DFT results

formula; symmetry; method; result
Sc6RhAl5; Cmmm, No. 65; r²SCAN; "average Bader charge of Sc 1.37 e; average Bader charge of Rh -2.16 e; average Bader charge of Al -1.21 e"
Mn2Pd6B; P4/mmm, No. 123; r²SCAN; "average Bader charge of Mn 0.96 e; average Bader charge of Pd -0.37 e; average Bader charge of B 0.27 e"
Y3IrGe3; C2/m, No. 12; r²SCAN; "average Bader charge of Y 1.62 e; average Bader charge of Ir -1.61 e; average Bader charge of Ge -1.08 e"
Ni2In-type YbH2; -; r²SCAN; "average Bader charge of Yb 1.42 e; average Bader charge of H -0.71 e"